At the DFT-LDA level, an isolated sheet of Bi₃SbTe₆ [#8] (1 ML) shows an IP of 5.46 eV. At the DFT-LDA level, an isolated sheet of W₂MoS₆ shows an IP of 6.02 eV. At the r²SCAN+D4 level, an isolated sheet of AlCl₃ [#12] (1 ML) shows an IP of 8.29 eV. According to DFT-LDA, an isolated sheet of MnNiCl₂Br₂ [#12] (1 ML) has an IP of 5.94 eV. At the PBE+D3(BJ) level, a (11-20) slab of LiInS₂ (≈8-Å-thick layer, indices in the ordered crystal's lattice basis) shows an IP of 6.39 eV. At the revPBE level, the YAlO₃ perovskite (100) surface (10.7 Å thick film) shows an IP of 6.13 eV. At the DFT-LDA level, the CuPt-ordered InAlP₂ (11-20) surface [#160] (8.0 Å thick film) shows an IP of 5.64 eV. According to HSE03, the Mg₄CdS₅ (100) surface [#119] (4.0 Å thick film) has an IP of 6.77 eV.